Simulation summary

At the transition-state theory on rev-vdW-DF2//r2SCAN+rVV10 (no better than guessing on published processes) level, the initial uptake of MoCl5 after the inhibitor aniline (100 Pa; a layer with a one-molecule gap in each cell wherever it stays) on bare Mo(110) versus 4H-SiC(0001), with one OH on each top Si atom (10 Pa precursor partial pressure) (remark: this method missed its lab check on sticking probabilities; first steps on ideal surfaces, not a film's selectivity; this approach missed its lab check on selectivity; uptake on Mo(110) may be too high; uptake on hydroxylated SiC may be too high) shows a log10 of the uptake rate on Mo(110) over that on hydroxylated SiC at 250 °C of 9.4, a log10 of the uptake rate on Mo(110) over that on hydroxylated SiC at 400 °C of 8.7 and a log10 of the uptake rate on Mo(110) over that on hydroxylated SiC at 550 °C of 8.2.